DFT results

La4PtSn3 in Pmm2, No. 25 by r²SCAN -> main component Vzz of the EFG tensor at Pt 20.2 ×10²¹ V/m², asymmetry parameter η of the Pt EFG tensor 0.16
IrPdIn2 in P4/mmm, No. 123 by r²SCAN -> main component Vzz of the EFG tensor at Ir 6.77 ×10²¹ V/m², asymmetry parameter η of the Ir EFG tensor 0.00, magnitude of the Ir quadrupole coupling constant 134 MHz, frequency of the uppermost Ir NQR line 66.8 MHz
orange HgI2 in I41/amd, No. 141 by r2SCAN+rVV10 -> main component Vzz of the EFG tensor at Hg 4.72 ×10²¹ V/m², asymmetry parameter η of the Hg EFG tensor 0.33, magnitude of the Hg quadrupole coupling constant 44.2 MHz, frequency of the uppermost Hg NQR line 22.5 MHz
Rh2IrIn4 in R-3m, No. 166 by r²SCAN -> main component Vzz of the EFG tensor at Ir -1.26 ×10²¹ V/m², asymmetry parameter η of the Ir EFG tensor 0.00, magnitude of the Ir quadrupole coupling constant 24.8 MHz, frequency of the uppermost Ir NQR line 12.4 MHz
CoPd4Pt in C2/m, No. 12 by r²SCAN -> main component Vzz of the EFG tensor at Pt -3.71 ×10²¹ V/m², asymmetry parameter η of the Pt EFG tensor 0.79
Ag4Au4Bi in I4/mmm, No. 139 by r²SCAN -> main component Vzz of the EFG tensor at Au -2.63 ×10²¹ V/m², asymmetry parameter η of the Au EFG tensor 0.14, magnitude of the Au quadrupole coupling constant 34.8 MHz, frequency of the uppermost Au NQR line 17.5 MHz
NiAu2 in I4/mmm, No. 139 by r²SCAN -> main component Vzz of the EFG tensor at Au 2.66 ×10²¹ V/m², asymmetry parameter η of the Au EFG tensor 0.16
Sr2AuGe3 in Fmmm, No. 69 by r²SCAN -> main component Vzz of the EFG tensor at Au 28.5 ×10²¹ V/m², asymmetry parameter η of the Au EFG tensor 0.03, magnitude of the Au quadrupole coupling constant 377 MHz, frequency of the uppermost Au NQR line 188 MHz